r²SCAN+rVV10//rev-vdW-DF2 predicts that the dissociation of adsorbed Ru(CH2CHCHCH2) into adsorbed Ru(CH2CHCHCH) and H on Ru(10-15) (remark: this method puts whole depositions too far uphill) has a reaction energy (each species adsorbed separately) of -0.36 eV. r²SCAN+rVV10//rev-vdW-DF2 predicts that the reaction MoO2(C2H5)Br* → MoO2(C2H4)Br* + H* on Mo(110) (remark: this method puts whole depositions too far uphill) has a reaction energy (each species adsorbed separately) of -0.68 eV.